DFT results

Q: What does r2SCAN give for WMo2Al [P42/mmc]?
A: The volume per atom is 15.2 Å³/atom.

Q: What does r2SCAN give for Al5Rh4Ru [No. 123]?
A: The volume per atom is 13.2 Å³/atom.

Q: What does r2SCAN give for Hf2ZnN [R-3m]?
A: The volume per atom is 15.4 Å³/atom.

Q: What does r2SCAN give for NaDyO2 [I41/amd]?
A: The volume per atom is 13.5 Å³/atom.

Q: What does r2SCAN give for ZnCoCaP [No. 129]?
A: The volume per atom is 18.2 Å³/atom.

Task: estimate the r²SCAN+U result for MoBaCsF6 [No. 74].
Answer: volume per atom 20.2 Å³/atom

Q: What does r2SCAN give for Rh3Tb2Si5 [No. 15]?
A: The volume per atom is 16.3 Å³/atom.

Task: estimate the r²SCAN+rVV10 result for Bi4Zn2Sr3 [No. 12].
Answer: volume per atom 31.2 Å³/atom

Q: What does r2SCAN give for Cr5W4 [No. 139]?
A: The volume per atom is 14.1 Å³/atom.

Task: estimate the r2SCAN result for Mn8Ta3Hf [No. 156].
Answer: volume per atom 14.6 Å³/atom

Task: estimate the r2SCAN result for Rh7Sc [No. 225].
Answer: volume per atom 14.2 Å³/atom

Task: estimate the r²SCAN+rVV10 result for MnHgSe2 [No. 156].
Answer: volume per atom 23.9 Å³/atom